[r2SCAN] TbMgNi (Cmcm): product of resistivity and electron mean free path along the least favourable axis = 15.1 ×10⁻¹⁶ Ω m²